When Sr24CrHf3O32 (P4/mmm) is calculated with r²SCAN, the density is 5.17 g/cm³, the energy above competing phases is 45 meV/atom and the cohesive energy is 5.69 eV/atom.
We ran G₀W₀@r2SCAN on Ge1 In2 N4 Zn1 (I-42m, #121) and found that its calculated band gap by G0W0 is 1.52 eV.
We ran r²SCAN on the B3 Ti2 (010) surface (Cmcm, #63) and found that its surface energy is 2.47 J/m².
When Co7IrPd24 (Pm-3m) is calculated with r²SCAN, the volume is 14.3 Å³ per atom.